## SrCaSn2P2 (P4mm)
r2SCAN+rVV10 results
C_abs/V of a small sphere in water (400–700 nm): 21 μm²/μm³
C_abs/V of a small sphere in water (700–1350 nm): 11 μm²/μm³

## Au₅AgSr₆ (No. 65)
DFT-r2SCAN results
C_abs/V of a small sphere in water (400–700 nm): 37 μm²/μm³
C_abs/V of a small sphere in water (700–1350 nm): 11 μm²/μm³

## CaLaY2Te4 (P2/m)
r2SCAN+rVV10 results
C_abs/V of a small sphere in water (400–700 nm): 15 μm²/μm³
C_abs/V of a small sphere in water (700–1350 nm): 26 μm²/μm³

## Ga₃PtSr₂ (No. 25)
DFT-r2SCAN results
C_abs/V of a small sphere in water (400–700 nm): 28 μm²/μm³
C_abs/V of a small sphere in water (700–1350 nm): 8.6 μm²/μm³

## Zn₃Au₂Pd₄ (No. 12)
DFT-r2SCAN results
C_abs/V of a small sphere in water (400–700 nm): 24 μm²/μm³
C_abs/V of a small sphere in water (700–1350 nm): 4.5 μm²/μm³

## Ta4InC2As (P-6m2)
DFT-r2SCAN results
C_abs/V of a small sphere in water (400–700 nm): 12 μm²/μm³
C_abs/V of a small sphere in water (700–1350 nm): 6.1 μm²/μm³

## Ru₄MgSi₃ (No. 123)
DFT-r2SCAN results
C_abs/V of a small sphere in water (400–700 nm): 9.8 μm²/μm³
C_abs/V of a small sphere in water (700–1350 nm): 15 μm²/μm³

## Pt₂Si₃ (No. 194)
DFT-r2SCAN results
C_abs/V of a small sphere in water (400–700 nm): 16 μm²/μm³
C_abs/V of a small sphere in water (700–1350 nm): 7.4 μm²/μm³

## Ga₂AuCu₆ (No. 71)
DFT-r2SCAN results
C_abs/V of a small sphere in water (400–700 nm): 22 μm²/μm³
C_abs/V of a small sphere in water (700–1350 nm): 2.3 μm²/μm³

## ZnAuRhHf (No. 119)
DFT-r2SCAN results
C_abs/V of a small sphere in water (400–700 nm): 12 μm²/μm³
C_abs/V of a small sphere in water (700–1350 nm): 3.8 μm²/μm³

## LaMgRu2Ge2 (P4mm)
DFT-r2SCAN results
C_abs/V of a small sphere in water (400–700 nm): 14 μm²/μm³
C_abs/V of a small sphere in water (700–1350 nm): 3.4 μm²/μm³

## Sn₄InIr₃Sr₂ (No. 115)
DFT-r2SCAN results
C_abs/V of a small sphere in water (400–700 nm): 25 μm²/μm³
C_abs/V of a small sphere in water (700–1350 nm): 7.0 μm²/μm³

## Heusler InCu₂Sm
DFT-r2SCAN results
C_abs/V of a small sphere in water (400–700 nm): 16 μm²/μm³
C_abs/V of a small sphere in water (700–1350 nm): 7.2 μm²/μm³

## Ga₂InPd₈ (No. 12)
DFT-r2SCAN results
C_abs/V of a small sphere in water (400–700 nm): 21 μm²/μm³
C_abs/V of a small sphere in water (700–1350 nm): 5.2 μm²/μm³

## Pt₂LaCaP₂ (No. 164)
DFT-r2SCAN results
C_abs/V of a small sphere in water (400–700 nm): 19 μm²/μm³
C_abs/V of a small sphere in water (700–1350 nm): 6.6 μm²/μm³

## Zn₁₅Ag₂Sc₂ (No. 166)
DFT-r2SCAN results
C_abs/V of a small sphere in water (400–700 nm): 12 μm²/μm³
C_abs/V of a small sphere in water (700–1350 nm): 5.1 μm²/μm³

## AlGa₂V (No. 119)
DFT-r2SCAN results
C_abs/V of a small sphere in water (400–700 nm): 7.3 μm²/μm³
C_abs/V of a small sphere in water (700–1350 nm): 2.0 μm²/μm³

## Au₆Cu₆La (No. 71)
DFT-r2SCAN results
C_abs/V of a small sphere in water (400–700 nm): 21 μm²/μm³
C_abs/V of a small sphere in water (700–1350 nm): 3.3 μm²/μm³

## RhNbTa₂ (No. 131)
DFT-r2SCAN results
C_abs/V of a small sphere in water (400–700 nm): 9.3 μm²/μm³
C_abs/V of a small sphere in water (700–1350 nm): 2.8 μm²/μm³

## Rh₅LaP₂ (No. 71)
DFT-r2SCAN results
C_abs/V of a small sphere in water (400–700 nm): 14 μm²/μm³
C_abs/V of a small sphere in water (700–1350 nm): 4.1 μm²/μm³

## BaCaAu2P2 (P-3m1)
DFT-r2SCAN results
C_abs/V of a small sphere in water (400–700 nm): 11 μm²/μm³
C_abs/V of a small sphere in water (700–1350 nm): 3.3 μm²/μm³

## Mo₂VTa (No. 51)
DFT-r2SCAN results
C_abs/V of a small sphere in water (400–700 nm): 11 μm²/μm³
C_abs/V of a small sphere in water (700–1350 nm): 4.2 μm²/μm³

## CuPd₃Y₂Ge₄ (No. 115)
DFT-r2SCAN results
C_abs/V of a small sphere in water (400–700 nm): 23 μm²/μm³
C_abs/V of a small sphere in water (700–1350 nm): 5.7 μm²/μm³

## GaNi₃Ca₂As₄ (No. 115)
DFT-r2SCAN results
C_abs/V of a small sphere in water (400–700 nm): 17 μm²/μm³
C_abs/V of a small sphere in water (700–1350 nm): 7.8 μm²/μm³